DFT results

PBEsol predicts that tetragonal ZnPbSe₂ [P4/mmm] has a wavenumber of the lowest-lying optical phonon at the Brillouin zone centre (negative if imaginary) of -94.23 cm^-1. r²SCAN predicts that trigonal NbTa₂Hf₉O₃ [P3̄m1] (uniaxial ε_[0001] = -2.25%, ε⊥ = 0) has a nearest-neighbor distance averaged over all atoms of 2.374 Å, a minimum first-shell distance around O of 2.196 Å and a longest O bond length in the first coordination shell of 2.199 Å. r²SCAN gives orthorhombic Zn₃HgS₂Se₂ [Pmm2] a transverse acoustic velocity vT in polycrystalline form of 2.125 km/s and a Debye temperature from elastic constants of 250.9 K. PET-OMAD-S (machine-learned potential) gives orthorhombic Li₃PO₄ [Pnma] (+1% (010) biaxial strain) a wavenumber of the lowest-lying optical phonon at the Brillouin zone centre (negative if imaginary) of 84.33 cm^-1. WC predicts that PbGeSi3 [Imm2] has a density of states N(E) averaged over approximately EF ± 0.2 eV of 0.041 states/eV per atom. HSE06 gives chalcopyrite AlCuSe₂ (+3% (100) biaxial strain) an electron effective mass of 0.16 m_e. r²SCAN gives FeCo3Pd [P1] (Cm order) a magnetization M of 1.78 μ_B/atom. PBEsol predicts that monoclinic InBi₂S₄I [C2/m] (+3% biaxial strain in (001), no Poisson relaxation) has a computed minimum direct energy gap of 1.334 eV.